With HSE06, we obtain for a complex of a vanadium substitutional on silicon and an arsenic substitutional on silicon in 4H-carborundum in P6_3mc (4H polytype, charge 0, spin 1, on the hexagonal site of Si and the quasi-cubic site of Si, about Cs symmetry, nucleus: Si with 4 C at 1.83 to 1.91 Å, 3.1 Å from the atom with the most spin, mean of 2 alike) (remark: the isotropic part lacks core polarization) a principal ²⁹Si hyperfine value (smallest in size) of -12.7 MHz, a principal ²⁹Si hyperfine value (middle in size) of -12.8 MHz and a principal ²⁹Si hyperfine value (largest in size) of -15.5 MHz.